Computed values

Crystal; Symmetry; Case; Theory; Result
Ni₂ZnSn₂Pb₂; Cm; -; r2SCAN+rVV10; "density of states within about 0.4 eV of the Fermi level 0.403 states/eV per atom; energy of mixing from Ni2ZnSn4 and Ni2ZnPb4 in the R-3m structure 22.71 meV/atom"
Sc₂Cu₃Ga; R3̄m; Li incorporated on the Ga sublattice (Li_Ga), 1 in 4; r2SCAN+D3(BJ)-ATM; density of states within about 0.4 eV of the Fermi level 0.681 states/eV per atom
SrAg₇Zn₅; C2; -; SOGGA; density of states within about 0.4 eV of the Fermi level 0.344 states/eV per atom
Nb₇Mo₅; Cmmm; W incorporated on the Mo sublattice (W_Mo) (next to 4 Mo and 4 Nb), 1 in 10; BEEF-vdW; density of states within about 0.4 eV of the Fermi level 0.860 states/eV per atom